DFT results

compound & theory & mean atomic volume [Å3/atom] \\
\hline
double perovskite IrMgLa$_{2}$O$_{6}$ & DFT-r2SCAN & 12.4 \\